compound & system & theory & remark & result \\
\hline
non-crystalline In-Ga oxide of metal composition In:Ga = 1:5 & O atom (bonded to 3 Ga at 1.86 to 1.91 Å), defect-free, melt-quenched sample 1 & LAK on r²SCAN geometries & such values missed their lab check; a learned potential made the glass & ¹⁷O quadrupolar coupling constant C_Q 4.19 MHz \\
Si(100)-(2×1), with one NH2 and one H on each dimer, and every NH2 on the same side of the row & band of the symmetric N-H stretch of NH2 bonded to Si (4 modes per cell) at the reacting site before the step N-H* + HfCl4 → N-HfCl3* + HCl, 1.2 nm² cell & rev-vdW-DF2 & not checked against measurements & IR band intensity per simulation cell (electric field along the surface normal) 10 km/mol \\
SnCl⁺ + O + 2e⁻ channel in electron ionization of gaseous SnOCl & - & PBE0-D3(BJ)//ωB97X-D3(BJ) & not checked against measurements & thermodynamic threshold (T = 0 K) 10.54 eV \\
CO$_{2}$ on p(2×2)-O/Ru(0001), 0.25 ML O in hcp hollows & intact molecule, surface coverage 0.99 nm^-2 & r²SCAN+rVV10 & - & adsorption-induced deformation energy of the surface 0.02 eV; E$_{def}$(adsorbate) 0.01 eV; interaction energy of the deformed adsorbate and surface -0.50 eV; nonlocal vdW term of the adsorption energy -0.22 eV; ΔZPE of adsorption 0.01 eV; maximum harmonic frequency of the adsorbate 2385 cm⁻¹ \\